* aqueous [Ge(OH)3(H2O)2]⁺, trigonal bipyramidal, singlet: B3LYP-D4/C-PCM with no outer waters r(Ge-OH) 1.771 Å, minimum Ge–O(H2O) bond distance 2.023 Å, longest Ge–O(aqua) distance 2.044 Å